crystal  space group  system  functional  remark  result
tetragonal NiCo₂Y₃ (110) surface  P4/mmm  9.4 Å film  DFT (r2SCAN)  -  density of states within about 0.2 eV of the Fermi energy 0.648 states/eV per atom; near-EF spin polarization -8.43 %; largest local magnetic moment (spin contribution) 1.545 μ_B
tetragonal InAu₃Sb₂  I4/mmm  -  BEEF-vdW  -  density of states within about 0.2 eV of the Fermi energy 0.417 states/eV per atom
tetragonal Pt₆CrV  P4/mmm  -  SCAN+rVV10  -  magnetic moment 0.58 μ_B/atom
monoclinic Cu₅Rh₂  C2/c  -  r2SCAN+D3(BJ)  -  density of states within about 0.4 eV of the Fermi energy 0.895 states/eV per atom
tetragonal GaNi₂La₂  P4/mbm  Ni-site Au, 1 in 12  hybrid DFT (HSE06)  -  density of states within about 0.4 eV of the Fermi energy 0.534 states/eV per atom
monoclinic Nb₅SiAs₂  C2/c  neutral antisite Nb on the As sublattice, 32-atom cell, from the pure elements  hybrid DFT (HSE06)  doubtful: it includes the strain energy of another functional's geometry  formation enthalpy 2.65 eV
orthorhombic Ni₂LiNa₃K₂O₄  C222  -  DFT (PBEsol)  -  near-EF spin polarization -97.21 %; Voigt–Reuss–Hill shear modulus 12.28 GPa; aggregate Young's modulus Y (VRH) 33.76 GPa; highest Γ-point phonon frequency of the simulation cell 686.1 cm^-1; largest local magnetic moment (spin contribution) 0.728 μ_B; energy relative to the composition-weighted average of KNa₂NiO₂ and KLi₂NiO₂ in their I4/mmm forms 10.85 meV/atom
tetragonal NiRh₂MgN  P4/mmm  -  SOGGA11  -  density of states within about 0.4 eV of the Fermi energy 0.780 states/eV per atom